DFT results

reaction Cu(hfac)(cod)* → Cu(cod)* + hfac* on Al-terminated θ-CuAl2(001) precovered with 13.7 H per nm², 1.83 nm² cell, cod: 1,5-cyclooctadiene, hfac: hexafluoroacetylacetonate by rev-vdW-DF2 (remark: the barrier may be too high, as the path starts above the reactants' lowest state; the saddle has no imaginary mode on a rigid slab; the surface itself rearranges; the layer rearranges into a higher form than its reference, and a lower one may exist; may include a further rebuilding of the surface) → Cu-O distance in the transition state (breaking bond) 2.19 Å, net Bader charge on the adsorbate in the transition state -1.83 e, zero-point correction to the forward barrier 0.00 eV